Calculated properties

Au1 Cs1 Se1 (Cmcm) by DD-RSH-CAM => theoretical bandgap 3.30 eV
ordered Ta<sub>0.25</sub>Nb<sub>0.75</sub>Co (I4mm) by HSE06 => theoretical bandgap 0.00 eV
Ag2 Ge1 Si1 Y2 (P-6m2), superlattice with a 1 + 1 repeat by HISS => theoretical bandgap 0.00 eV
BaSr3In4As2P2 (Cm), 2 + 2 superlattice by HSE06 => theoretical bandgap 0.00 eV
Br2 F4 Hf1 Rb2 (C2/m) by M06-SX => theoretical bandgap 6.61 eV
Co1 Fe1 Si1 Zn1 (P4/mmm), superlattice with a 1 + 1 repeat by PBEsol+DMFT => theoretical bandgap 0.00 eV
Co1 Si1 V1 (P6<sub>3</sub>/mmc) by r2SCAN => theoretical bandgap 0.00 eV
Be1 Ca2 H2 Mg1 Sb2 (P3m1), superlattice with a 1 + 1 repeat by HSE06 => theoretical bandgap 1.55 eV